Computed values

| formula | space group | theory | net spin moment [Bohr magnetons per atom] |
|---|---|---|---|
| orthorhombic Fe3Co4Pd5 | Pmmm | LDA | 1.46 |